DFT results

When a (001) slab of As4 Fe4 La1 Li2 [No. 139] is calculated with r2SCAN, the E_vac − E_F is 2.86 eV.
When a (103) slab of Ge1 Li2 Mn1 [No. 139] is calculated with r2SCAN, the E_vac − E_F is 3.02 eV.
When a (21-31) slab of hexagonal nickel antimonide (spin-restricted) is calculated with r2SCAN, the E_vac − E_F is 4.63 eV.
We ran PBEsol on a (100) slab of Mo1 N9 [No. 221] and found that its E_vac − E_F is 5.25 eV.